{"formula": "4H-SiC", "sg": "P63mc", "case": "Cr on Si's site, 4H polytype, charge -2, spin 2, on the quasi-cubic site of Si, about C3v symmetry, nucleus: Cr with 4 C at 2.05 to 2.07 Å, part of the defect and with the most spin", "xc": "DD-PBE0 on HSE06 geometries", "remark": "not checked against measurements", "quadrupole coupling eQVzz/h of ⁵³Cr [MHz]": -39.1}
{"formula": "alpha-quartz SiO2", "sg": "P3221", "case": "Cr on Si's site, charge -1, spin 3/2, about C2 symmetry, nucleus: Cr with 4 O at 1.83 to 1.85 Å, part of the defect and with the most spin", "xc": "HSE", "remark": "not checked against measurements", "quadrupole coupling eQVzz/h of ⁵³Cr [MHz]": 32.9, "field-gradient asymmetry η": 0.52}
{"formula": "beta-Ga2O3", "sg": "C2/m", "case": "Cr on Ga's site, charge +1, spin 1, on the Ga site with 6 O at a mean 2.00 Å, about Cs symmetry, nucleus: Cr with 6 O at 1.85 to 2.02 Å, part of the defect and with the most spin", "xc": "HSE", "remark": "not checked against measurements", "quadrupole coupling eQVzz/h of ⁵³Cr [MHz]": 32.8, "field-gradient asymmetry η": 0.57}
{"formula": "beta-trisilicon tetranitride", "case": "Cr-for-Si substitution, charge +1, spin 1/2, about Cs symmetry, nucleus: Cr with 4 N at 1.77 to 1.79 Å, part of the defect and with the most spin", "xc": "HSE", "remark": "not checked against measurements", "quadrupole coupling eQVzz/h of ⁵³Cr [MHz]": 19.1, "field-gradient asymmetry η": 0.38}
{"formula": "wurtzite gallium mononitride", "case": "Cr-for-Ga substitution, charge +1, spin 1, about C3v symmetry, nucleus: Cr with 4 N at 1.87 to 1.88 Å, part of the defect and with the most spin", "xc": "PBEsol on HSE06 geometries", "remark": "not checked against measurements", "quadrupole coupling eQVzz/h of ⁵³Cr [MHz]": -1.05}